First-principles data

With PBEsol, we obtain for Ge_Si (next to 1 Mo, 6 Si, 4 Ti and 1 W) in orthorhombic Ti2WMoSi4 (Pmm2, No. 25) (doped with 25% germanium, biaxially strained by +1.5% in the ordered crystal's own (001) plane) an a of 3.095 angstrom, a b lattice parameter of 8.126 angstrom, a c of 4.689 angstrom, a mean distance between the dopant and its 12 nearest neighbours of 2.783 angstrom and a relative change in volume per atom of 1.519 %.
Calculations on C_As (next to 1 B) in rhombohedral AlBAs2 (R3m, No. 160) (1 out of 14) with LDA yield an a of 3.581 angstrom, a c of 18.21 angstrom, an avg. dopant–NN distance of 1.569 angstrom and a relative change in volume per atom of -4.963 %.
With PBEsol, we obtain for F_C in rhombohedral TaMoCN (R3m, No. 160) (1 out of 7) an a of 3.121 angstrom, a c of 15.24 angstrom, a mean distance between the dopant and its 6 nearest neighbours of 2.498 angstrom and a relative change in volume per atom of 0.633 %.
With LDA, we obtain for orthorhombic HfZrC (Pmn21, No. 31) an a of 3.318 angstrom, a b lattice parameter of 5.377 angstrom, a c of 5.375 angstrom, a crystallographic density Dx of 9.755 g/cm3, a nearest-neighbor distance averaged over all atoms of 2.253 angstrom and a shortest nearest-neighbor distance of 2.241 angstrom.